Simulation summary

Task: estimate the DFT-r2SCAN result for Mg3NiAu4 (P4/mmm, #123).
Answer: shortest Ni–Au distance 2.68 Å and shortest Mg–Au distance 2.77 Å

Task: estimate the DFT-r2SCAN result for Ba3Co4Ge4 (I-43m).
Answer: shortest Co–Ge distance 2.47 Å and shortest Ba–Ge distance 3.18 Å

Q: What does r2SCAN+rVV10 give for C26H38N6Ni (C2/m, #12)?
A: The shortest H–C distance is 1.08 Å, the shortest N–C distance is 1.17 Å and the shortest Ni–C distance is 1.83 Å.

Task: estimate the r2SCAN+rVV10 result for Rb2RaBr4 (I-42d).
Answer: shortest Ra–Br distance 3.35 Å and shortest Rb–Br distance 3.39 Å

Q: What does DFT-r2SCAN give for Sr3Au11 (Immm)?
A: The dNN(Au–Au) is 2.71 Å and the shortest Sr–Au distance is 3.24 Å.

Task: estimate the DFT-r2SCAN result for Sr3CaPd (C2/m, #12).
Answer: shortest Ca–Pd distance 2.87 Å, shortest Sr–Pd distance 2.99 Å and dNN(Sr–Sr) 4.05 Å

Q: What does DFT-r2SCAN give for NbPd14In (P4/mmm, #123)?
A: The shortest Nb–Pd distance is 2.73 Å, the dNN(Pd–Pd) is 2.76 Å and the shortest Pd–In distance is 2.78 Å.

Task: estimate the DFT-r2SCAN result for CmSb3O9 (Cmcm, #63).
Answer: shortest Sb–O distance 1.92 Å and minimum Cm–O interatomic distance 2.40 Å

Task: estimate the r2SCAN+rVV10 result for PbPdNpSe3 (P21/m).
Answer: shortest Pd–Se distance 2.51 Å, shortest Np–Se distance 2.77 Å and shortest Pb–Pd distance 2.94 Å

Task: estimate the DFT-r2SCAN result for TlCm3O6 (Cmc21, #36).
Answer: shortest Tl–O distance 2.09 Å and minimum Cm–O interatomic distance 2.32 Å

Task: estimate the DFT-r2SCAN result for NaEuIrH6 (F-43m).
Answer: shortest Ir–H distance 1.67 Å, shortest Eu–H distance 2.61 Å and shortest Na–H distance 2.61 Å

Task: estimate the DFT-r2SCAN result for MgNi3Zn2 (P4/mmm, #123).
Answer: shortest Ni–Zn distance 2.45 Å and shortest Mg–Ni distance 2.65 Å

Task: estimate the DFT-r2SCAN result for Sr2Pd2Cu (Immm, #71).
Answer: shortest Pd–Cu distance 2.62 Å and shortest Sr–Pd distance 3.12 Å

Q: What does DFT-r2SCAN give for Yb2SnTaO6 (C2/m, #12)?
A: The shortest Ta–O distance is 1.98 Å, the shortest Yb–O distance is 2.19 Å and the shortest Sn–O distance is 2.34 Å.

Task: estimate the r2SCAN+U result for MgNiAs2O7 (P21/c, #14).
Answer: shortest As–O distance 1.65 Å, shortest Ni–O distance 1.97 Å and shortest Mg–O distance 2.06 Å

Task: estimate the DFT-r2SCAN result for Hf3Zr2Sn2 (C2/m, #12).
Answer: dNN(Hf–Hf) 3.01 Å, shortest Hf–Sn distance 3.02 Å and shortest Hf–Zr distance 3.09 Å

Task: estimate the DFT-r2SCAN result for Na4CaH6 (Cmcm, #63).
Answer: shortest Na–H distance 2.22 Å and shortest Ca–H distance 2.24 Å

Task: estimate the DFT-r2SCAN result for CoNiAs (P4/nmm, #129).
Answer: shortest Ni–As distance 2.27 Å and shortest Co–As distance 2.31 Å

Task: estimate the DFT-r2SCAN result for Sc6Pd5Ge (P2/m).
Answer: shortest Sc–Pd distance 2.82 Å and shortest Sc–Ge distance 2.86 Å

Task: estimate the DFT-r2SCAN result for Fr2GaF5 (P4/mmm).
Answer: shortest Ga–F distance 1.87 Å and shortest Fr–F distance 3.16 Å

Task: estimate the r2SCAN+U result for Cs2CuPuI6 (C2/m).
Answer: shortest Cu–I distance 2.49 Å, shortest Pu–I distance 3.09 Å and shortest Cs–I distance 4.03 Å

Q: What does r2SCAN+rVV10 give for Li3YSc2Te6 (C2/m)?
A: The shortest Li–Te distance is 2.93 Å, the shortest Sc–Te distance is 2.94 Å and the shortest Y–Te distance is 3.05 Å.

Q: What does DFT-r2SCAN give for KYHg2F8 (Pmmm, #47)?
A: The shortest Y–F distance is 2.24 Å, the shortest Hg–F distance is 2.29 Å and the shortest K–F distance is 2.51 Å.

Q: What does DFT-r2SCAN give for Rh2Bi3 (R-3c, #167)?
A: The shortest Rh–Bi distance is 2.70 Å.